DFT results

titanium tin nitride (Ti6SnN) (R-3m, #166) by r2SCAN → zz component of the N electric-field-gradient tensor in its principal axis system 0.67 ×10²¹ V/m², η_Q(N) 0.00, N quadrupolar coupling magnitude 0.332 MHz, maximum nitrogen nuclear quadrupole resonance (NQR) frequency 0.249 MHz
La2MgCoZn (P4/mmm) by r2SCAN → zz component of the La electric-field-gradient tensor in its principal axis system 9.93 ×10²¹ V/m², η_Q(La) 0.79, La quadrupolar coupling magnitude 49.5 MHz, maximum lanthanum nuclear quadrupole resonance (NQR) frequency 9.89 MHz, zz component of the Mg electric-field-gradient tensor in its principal axis system -1.86 ×10²¹ V/m², η_Q(Mg) 0.00
BaSrCaWO6 (Cm) by r2SCAN → zz component of the Ba electric-field-gradient tensor in its principal axis system -6.49 ×10²¹ V/m², η_Q(Ba) 0.67, Ba quadrupolar coupling magnitude 37.0 MHz, maximum barium nuclear quadrupole resonance (NQR) frequency 19.9 MHz, zz component of the Sr electric-field-gradient tensor in its principal axis system -3.12 ×10²¹ V/m², η_Q(Sr) 0.35
thallium calcium chloride (Tl5Ca3Cl12) (P-62m, #189) by r2SCAN+rVV10 → zz component of the Ca electric-field-gradient tensor in its principal axis system -0.98 ×10²¹ V/m², η_Q(Ca) 0.82, Ca quadrupolar coupling magnitude 0.963 MHz, maximum calcium nuclear quadrupole resonance (NQR) frequency 0.192 MHz
C17H14S (P-1) by r2SCAN+rVV10 → zz component of the S electric-field-gradient tensor in its principal axis system 17.7 ×10²¹ V/m², η_Q(S) 0.84, S quadrupolar coupling magnitude 29.7 MHz, maximum sulfur nuclear quadrupole resonance (NQR) frequency 16.5 MHz
C12H14CdCl2N2 (P21/c, #14) by r2SCAN+rVV10 → zz component of the N electric-field-gradient tensor in its principal axis system -7.13 ×10²¹ V/m², η_Q(N) 0.25, N quadrupolar coupling magnitude 3.52 MHz, maximum nitrogen nuclear quadrupole resonance (NQR) frequency 2.86 MHz, zz component of the Cd electric-field-gradient tensor in its principal axis system -7.25 ×10²¹ V/m², η_Q(Cd) 0.11
Co2Ni9Zn intermetallic (P4/mmm, #123) by r2SCAN → zz component of the Co electric-field-gradient tensor in its principal axis system -3.91 ×10²¹ V/m², η_Q(Co) 0.00, Co quadrupolar coupling magnitude 39.7 MHz, maximum cobalt nuclear quadrupole resonance (NQR) frequency 8.51 MHz, zz component of the Zn electric-field-gradient tensor in its principal axis system 0.24 ×10²¹ V/m², η_Q(Zn) 0.00
tantalum ruthenium arsenide (TaRuAs) (Pnma, #62) by r2SCAN → zz component of the Ta electric-field-gradient tensor in its principal axis system -13.7 ×10²¹ V/m², η_Q(Ta) 0.46, Ta quadrupolar coupling magnitude 1048 MHz, maximum tantalum nuclear quadrupole resonance (NQR) frequency 220 MHz, zz component of the Ru electric-field-gradient tensor in its principal axis system 0.67 ×10²¹ V/m², η_Q(Ru) 0.96
Y2GeBr2 (P-3m1, #164) by r2SCAN+rVV10 → zz component of the Br electric-field-gradient tensor in its principal axis system -2.20 ×10²¹ V/m², η_Q(Br) 0.00, Br quadrupolar coupling magnitude 16.4 MHz, maximum bromine nuclear quadrupole resonance (NQR) frequency 8.22 MHz
Au2GaAl (R3m) by r2SCAN → zz component of the Ga electric-field-gradient tensor in its principal axis system -3.23 ×10²¹ V/m², η_Q(Ga) 0.00, Ga quadrupolar coupling magnitude 13.3 MHz, maximum gallium nuclear quadrupole resonance (NQR) frequency 6.67 MHz, zz component of the Al electric-field-gradient tensor in its principal axis system -1.41 ×10²¹ V/m², η_Q(Al) 0.00
PdAu5Zn2 (Pbam) by r2SCAN → zz component of the Pd electric-field-gradient tensor in its principal axis system -4.28 ×10²¹ V/m², η_Q(Pd) 0.01, Pd quadrupolar coupling magnitude 68.4 MHz, maximum palladium nuclear quadrupole resonance (NQR) frequency 20.5 MHz, zz component of the Zn electric-field-gradient tensor in its principal axis system -0.33 ×10²¹ V/m², η_Q(Zn) 0.40
yttrium silver chloride (YAg3Cl6) (R-3, #148) by r2SCAN+rVV10 → zz component of the Y electric-field-gradient tensor in its principal axis system -0.76 ×10²¹ V/m², η_Q(Y) 0.00, zz component of the Cl electric-field-gradient tensor in its principal axis system 3.84 ×10²¹ V/m², η_Q(Cl) 0.95, Cl quadrupolar coupling magnitude 7.58 MHz, maximum chlorine nuclear quadrupole resonance (NQR) frequency 4.32 MHz
rubidium chromium tin oxide (RbCrSnO4) (Pm, #6) by r2SCAN+U → zz component of the Rb electric-field-gradient tensor in its principal axis system -11.1 ×10²¹ V/m², η_Q(Rb) 0.35, Rb quadrupolar coupling magnitude 36.0 MHz, maximum rubidium nuclear quadrupole resonance (NQR) frequency 18.3 MHz, zz component of the Cr electric-field-gradient tensor in its principal axis system 1.83 ×10²¹ V/m², η_Q(Cr) 0.31
CeSc(BO3)2 (R-3, #148) by r2SCAN+U → zz component of the Sc electric-field-gradient tensor in its principal axis system -1.42 ×10²¹ V/m², η_Q(Sc) 0.00, Sc quadrupolar coupling magnitude 7.58 MHz, maximum scandium nuclear quadrupole resonance (NQR) frequency 1.62 MHz, zz component of the B electric-field-gradient tensor in its principal axis system 2.72 ×10²¹ V/m², η_Q(B) 0.00
La3Ru intermetallic (Cmcm, #63) by r2SCAN → zz component of the Ru electric-field-gradient tensor in its principal axis system -10.1 ×10²¹ V/m², η_Q(Ru) 0.14, Ru quadrupolar coupling magnitude 112 MHz, maximum ruthenium nuclear quadrupole resonance (NQR) frequency 33.5 MHz
titanium nickel silicide (Ti2Ni9Si) (P4/mmm, #123) by r2SCAN → zz component of the Ti electric-field-gradient tensor in its principal axis system 0.46 ×10²¹ V/m², η_Q(Ti) 0.00, Ti quadrupolar coupling magnitude 2.73 MHz, maximum titanium nuclear quadrupole resonance (NQR) frequency 0.585 MHz, zz component of the Si electric-field-gradient tensor in its principal axis system 0.04 ×10²¹ V/m², η_Q(Si) 0.00
Ca3Cr2Ti3O12 (Ia-3d) by r2SCAN+U → zz component of the Ca electric-field-gradient tensor in its principal axis system -1.66 ×10²¹ V/m², η_Q(Ca) 0.88, Ca quadrupolar coupling magnitude 1.63 MHz, maximum calcium nuclear quadrupole resonance (NQR) frequency 0.321 MHz, zz component of the Cr electric-field-gradient tensor in its principal axis system -0.58 ×10²¹ V/m², η_Q(Cr) 0.02
Ba2LaSbO6 (C2/m, #12) by r2SCAN → zz component of the Ba electric-field-gradient tensor in its principal axis system -4.20 ×10²¹ V/m², η_Q(Ba) 0.69, Ba quadrupolar coupling magnitude 23.9 MHz, maximum barium nuclear quadrupole resonance (NQR) frequency 12.9 MHz, zz component of the La electric-field-gradient tensor in its principal axis system -2.73 ×10²¹ V/m², η_Q(La) 0.75
PdCu4 (P42/m) by r2SCAN → zz component of the Pd electric-field-gradient tensor in its principal axis system 1.57 ×10²¹ V/m², η_Q(Pd) 0.94, Pd quadrupolar coupling magnitude 25.0 MHz, maximum palladium nuclear quadrupole resonance (NQR) frequency 6.69 MHz
ScRu intermetallic (Imma, #74) by r2SCAN → zz component of the Sc electric-field-gradient tensor in its principal axis system -2.44 ×10²¹ V/m², η_Q(Sc) 0.28, Sc quadrupolar coupling magnitude 13.0 MHz, maximum scandium nuclear quadrupole resonance (NQR) frequency 2.76 MHz, zz component of the Ru electric-field-gradient tensor in its principal axis system 3.33 ×10²¹ V/m², η_Q(Ru) 0.35
Hg2Sb2O7 (Fd-3m) by r2SCAN → zz component of the Sb electric-field-gradient tensor in its principal axis system -2.80 ×10²¹ V/m², η_Q(Sb) 0.00, Sb quadrupolar coupling magnitude 36.8 MHz, maximum antimony nuclear quadrupole resonance (NQR) frequency 11.0 MHz
Au8In2Al3 (Cmmm) by r2SCAN → zz component of the In electric-field-gradient tensor in its principal axis system -4.62 ×10²¹ V/m², η_Q(In) 0.70, In quadrupolar coupling magnitude 86.2 MHz, maximum indium nuclear quadrupole resonance (NQR) frequency 13.8 MHz
Y4SnAsTe2 (P2/m, #10) by r2SCAN+rVV10 → zz component of the Sn electric-field-gradient tensor in its principal axis system 1.22 ×10²¹ V/m², η_Q(Sn) 0.26, zz component of the As electric-field-gradient tensor in its principal axis system -1.42 ×10²¹ V/m², η_Q(As) 0.87, As quadrupolar coupling magnitude 10.6 MHz, maximum arsenic nuclear quadrupole resonance (NQR) frequency 5.95 MHz
C24H31KN4O16 (P-1, #2) by r2SCAN+rVV10 → zz component of the K electric-field-gradient tensor in its principal axis system 2.09 ×10²¹ V/m², η_Q(K) 0.75, K quadrupolar coupling magnitude 3.04 MHz, maximum potassium nuclear quadrupole resonance (NQR) frequency 1.66 MHz
BaPt2Cu intermetallic (R3m, #160) by r2SCAN → zz component of the Ba electric-field-gradient tensor in its principal axis system -15.1 ×10²¹ V/m², η_Q(Ba) 0.00, Ba quadrupolar coupling magnitude 86.1 MHz, maximum barium nuclear quadrupole resonance (NQR) frequency 43.0 MHz, zz component of the Cu electric-field-gradient tensor in its principal axis system 7.19 ×10²¹ V/m², η_Q(Cu) 0.00
Ba2BiRuO6 (Fm-3m) by r2SCAN → zz component of the Ba electric-field-gradient tensor in its principal axis system 0.13 ×10²¹ V/m², η_Q(Ba) 0.00, Ba quadrupolar coupling magnitude 0.744 MHz, maximum barium nuclear quadrupole resonance (NQR) frequency 0.372 MHz, zz component of the Bi electric-field-gradient tensor in its principal axis system 0.00 ×10²¹ V/m², zz component of the Ru electric-field-gradient tensor in its principal axis system -0.033 ×10²¹ V/m²
Pa2ZnAl3 intermetallic (P63/mmc, #194) by r2SCAN → zz component of the Zn electric-field-gradient tensor in its principal axis system 1.76 ×10²¹ V/m², η_Q(Zn) 0.00, Zn quadrupolar coupling magnitude 5.19 MHz, maximum zinc nuclear quadrupole resonance (NQR) frequency 1.56 MHz, zz component of the Al electric-field-gradient tensor in its principal axis system 1.90 ×10²¹ V/m², η_Q(Al) 0.25
SrYAuTe2Se (Cmcm, #63) by r2SCAN+rVV10 → zz component of the Te electric-field-gradient tensor in its principal axis system 25.4 ×10²¹ V/m², η_Q(Te) 0.04, zz component of the Se electric-field-gradient tensor in its principal axis system -13.2 ×10²¹ V/m², η_Q(Se) 0.77
zirconium zinc boride (Zr2ZnB2) (Cmmm, #65) by r2SCAN → zz component of the Zr electric-field-gradient tensor in its principal axis system -3.07 ×10²¹ V/m², η_Q(Zr) 0.61, Zr quadrupolar coupling magnitude 13.1 MHz, maximum zirconium nuclear quadrupole resonance (NQR) frequency 3.69 MHz, zz component of the Zn electric-field-gradient tensor in its principal axis system 2.25 ×10²¹ V/m², η_Q(Zn) 0.11
Sc4GeSiC (Cmcm, #63) by r2SCAN → zz component of the Ge electric-field-gradient tensor in its principal axis system -5.33 ×10²¹ V/m², η_Q(Ge) 0.00, Ge quadrupolar coupling magnitude 25.3 MHz, maximum germanium nuclear quadrupole resonance (NQR) frequency 4.21 MHz, zz component of the Si electric-field-gradient tensor in its principal axis system -2.11 ×10²¹ V/m², η_Q(Si) 0.00
cesium silver mercury fluoride (Cs3AgHg2F9) (P-3m1, #164) by r2SCAN → zz component of the Ag electric-field-gradient tensor in its principal axis system 0.19 ×10²¹ V/m², η_Q(Ag) 0.00
Ta2VMn3 intermetallic (P4/mmm, #123) by r2SCAN → zz component of the Ta electric-field-gradient tensor in its principal axis system 1.37 ×10²¹ V/m², η_Q(Ta) 0.00, Ta quadrupolar coupling magnitude 105 MHz, maximum tantalum nuclear quadrupole resonance (NQR) frequency 22.5 MHz, zz component of the V electric-field-gradient tensor in its principal axis system -1.15 ×10²¹ V/m², η_Q(V) 0.00